First-principles data

When VRuNb2O8 (Immm) is calculated with PBEsol+U (remark: doubtful: it includes the strain energy of another functional's geometry), the energy of mixing from RuNbO4 and VNbO4 in the Cmmm structure is -12.50 meV/atom.